At the rev-vdW-DF2 level, SiH4 adsorbed on (112)-oriented, Si-terminated tetragonal MoSi2 after prior adsorption of 19.4 Mo atoms/nm² (lateral cell area: 1.24 nm²) (remark: this method missed its lab check on clean surfaces; the surface itself rearranges; it may split as it lands; it binds differently on the clean surface) shows a change in adsorption energy from the clean surface (positive if weaker) of -2.26 eV.